Calculated properties

band alignment (HSE06, as a correction to r²SCAN+rVV10) predicts that the Ac6WO12 (21-31) surface (No. 148) (against: Si) (remark: about 0.3 eV less on a face of like energy) has a hole barrier height from Si (HSE06, most stable facet) of 0.62 eV and a HSE06 limiting injection barrier from Si of 0.62 eV.